First-principles data

Task: estimate the DFT-PBEsol result for the band of the scissor of SiH2 bonded to two Ge (2 modes per cell) at the reacting site before the step H* + H* → H2(g) (with both atoms from the first of two neighbouring top atoms that aren't dimerised (SiH-H and SiH-H); each site atom also has an outer H) on H-covered Ge(001)-2×1, with its top layer of Si (2.6 nm² cell) (remark: not checked against measurements; rough, from few k-points).
Answer: integrated IR absorption intensity per cell, summed over both in-plane polarisations 14 km/mol

Task: estimate the DFT-PBEsol result for the band of the torsion of SiH2 bonded to Si (mixed with the rock of SiH2 bonded to Ge and Si; Ge-Si stretch of SiH2 bonded to Ge and Si; the higher in wavenumber of 2 such; one mode per cell) at the reacting site after the step Si2H6(g) → Si2H5* + H* (at the two atoms of one dimer (bare Si and bare Ge)) on clean 2×1-reconstructed Si(001) surface (in-plane cell area of 2.4 nm²) (remark: not checked against measurements; the product may have lower forms; rough, from few k-points).
Answer: integrated IR absorption intensity per cell, summed over both in-plane polarisations 15 km/mol

Task: estimate the r²SCAN+rVV10 result for the band of the antisymmetric Si-C stretch of CH3 bonded to Si (mixed with the rock of CH3 bonded to Si; motion of the slab's own bonds; the lower in wavenumber of 2 such; one mode per cell) at the reacting site after the step N-H* + SiMe3(NMe2) → N-SiMe3* + HNMe2 on α-cristobalite SiO₂(101) with a surface NH₂ density of 4.9 nm⁻² (in-plane cell area of 1.6 nm²) (remark: not checked against measurements; one of several forms of this termination; the product may have lower forms; less sure, as it couples to atoms that were held).
Answer: infrared intensity I_⊥ (per cell, field perpendicular to the surface plane) 0.5 km/mol

Q: What does DFT-PBEsol give for the band of the Mo-N stretch of NH2 bonded to Mo (one mode per cell) at the reacting site after the step N-MoF5* + NH3 → N-MoF4(NH2)* + HF (earlier: MoF6 binds at N-H and loses F as HF; one surface proton had also moved) on β-Si₃N₄(0001) functionalized with NH₂ at 6.0/nm² and NH at 6.0/nm² (in-plane cell area of 1.5 nm²) (remark: not checked against measurements; the product may have lower forms; less sure, as it couples to atoms that were held; rough, from few k-points)?
A: The integrated IR absorption intensity per cell, summed over both in-plane polarisations is 31 km/mol.

Task: estimate the DFT-PBEsol result for the band of the antisymmetric N-C stretch of CH3 bonded to N (mixed with the skeletal bend at Al bonded to four N; one mode per cell) at the reacting site after the step SiMe3(NMe2) → SiMe3* + NMe2* on bare AlN(10-10) (in-plane cell area of 0.9 nm²) (remark: not checked against measurements; the product may have lower forms; rough, from few k-points).
Answer: integrated IR absorption intensity per cell, summed over both in-plane polarisations 150 km/mol

Task: estimate the rev-vdW-DF2 result for the band of the O-H stretch of OH bonded to two Al (the lower in wavenumber of 2 such; one mode per cell) at the reacting site before the step O-H* + MoCl5 → O-MoCl4* + HCl on (0001)-oriented α-Al₂O₃ with a hydroxylated surface (15.3 bridging OH sites/nm²) (in-plane cell area of 1.4 nm²) (remark: not checked against measurements).
Answer: infrared intensity I_⊥ (per cell, field perpendicular to the surface plane) 6.1 km/mol